* amorphous InGaZnO4 (cooled at 270 K/ps), O atom (bonded to 2 In and 2 Ga; 3.58 Å from the defect) at interstitial H (charge +1; as a hydroxyl; nearest metals Zn at 2.3 Å, In at 2.6 Å, Ga at 2.6 Å, Zn at 2.7 Å and In at 3.0 Å): DFT-r2SCAN (remark: such values missed their lab check; a learned potential made the glass) quadrupole coupling C_Q of ¹⁷O 4.48 MHz, field-gradient asymmetry η 0.51